DFT results

monoclinic HfO2, hydrogen at an interstitial site (H_{i}), charge state -1 | r2SCAN | Bader charge of O (mean over 2 atoms 2.7 Å from the defect's centre): -1.35 e | Bader charge of O (one atom 2.8 Å from the defect's centre): -1.30 e | Bader charge of Hf (one atom 3.1 Å from the defect's centre): 2.64 e | Bader charge of Hf (mean over 2 atoms 3.2 Å from the defect's centre): 2.65 e | Bader charge of O (one atom 3.6 Å from the defect's centre): -1.29 e | Bader charge of O (one atom 3.9 Å from the defect's centre): -1.35 e
alpha-quartz SiO2 (P3221, No. 154), arsenic incorporated on the silicon sublattice complexed with fluorine incorporated on the oxygen sublattice (AsSi–FO), charge 0, atom: O with 1 Si at 1.63 Å and 1 As at 1.79 Å, 1.7 Å from the defect | r2SCAN | Bader charge of O (ground state): -1.38 e | change in the Bader charge of O (from the perfect crystal): 0.24 e
Al2O3 (amorphous, bare surface), surface O atom (bonded to 2 Al, and to Al of the adsorbate; 0.1 Å above the adsorbate-free surface's top heavy atom; one of 2 alike) beside reacted AlMe2Cl (split into C2H6Al (on Al and O) and Cl (on Al)), surface coverage 0.90 nm⁻² | r²SCAN on r²SCAN+rVV10 geometries (remark: one small patch, and a learned potential made the glass; other products may be lower) | Bader charge of O (ground state): -1.67 e | Bader charge of O (with the core hole, counting its charge): -0.94 e | range of the initial-state O 1s shifts over the like atoms (highest less lowest): 0.11 eV
InGaZnO4 (amorphous, bare surface), surface O atom (bonded to Ga and In, and to Si of the adsorbate; 0.1 Å below the adsorbate-free surface's top heavy atom) beside intact adsorbed SiH3(NMe2), surface coverage 0.86 nm⁻² | r²SCAN on r²SCAN+rVV10 geometries (remark: one small patch, and a learned potential made the glass; at best metastable, as a reacted form is lower) | Bader charge of O (ground state): -1.39 e | Bader charge of O (with the core hole, counting its charge): -0.85 e
(OH + H)/Si(100)-(2×1) (one pair per dimer, all OH on one side of the row), surface O atom (bonded to H and Si, and to Al of the adsorbate; donating an H bond to O; level with the adsorbate-free surface's top heavy atom) beside intact adsorbed AlHMe2, surface coverage 0.85 nm⁻² | r²SCAN on r²SCAN+rVV10 geometries | Bader charge of O (ground state): -1.56 e | Bader charge of O (with the core hole, counting its charge): -1.13 e
HfZrO4 (Pc), interstitial N, polar orthorhombic phase, Hf and Zr in alternate (001) planes, charge +3, atom: O with 1 N at 1.43 Å, 2 Hf at 2.17 to 2.61 Å and 1 Zr at 2.39 Å, 1.4 Å from the defect | r2SCAN | Bader charge of O (ground state): -0.84 e | change in the Bader charge of O (from the perfect crystal): 0.48 e
bare monoclinic ZrO2(-111), surface O atom (bonded to 3 Zr, and to Mo of the adsorbate; 0.9 Å below the adsorbate-free surface's top heavy atom) beside intact adsorbed MoO2Cl2, coverage 0.75 per nm² | r²SCAN on r²SCAN+rVV10 geometries (remark: at best metastable, as a reacted form is lower) | Bader charge of O (ground state): -1.32 e | Bader charge of O (with the core hole, counting its charge): -0.83 e
bare MgO (100) substrate, surface O atom (bonded to 5 Mg, and to Si of the adsorbate; 0.2 Å above the adsorbate-free surface's top heavy atom) beside intact adsorbed SiH3(NiPr2), surface coverage 0.71 nm⁻² | r²SCAN on r²SCAN+rVV10 geometries | Bader charge of O (ground state): -1.70 e | Bader charge of O (with the core hole, counting its charge): -0.99 e
wurtzite ZnO (P63mc), Se on O's site, charge 0, atom: O with 4 Zn at 1.98 to 1.99 Å, 5.2 Å from the defect | r2SCAN | Bader charge of O (ground state): -1.28 e | change in the Bader charge of O (from the perfect crystal): -0.01 e